Calculated properties

PbHfO3 (Amm2, no. 38), (100) in-plane biaxial strain of +2.4%, no out-of-plane cell relaxation
functional: r²SCAN
me*: 0.36 m0

Zn3SSeTe (P3m1), +1.5% biaxial strain in the (0001) plane, other dimensions held
functional: PBE+D3(BJ)
me*: 0.10 m0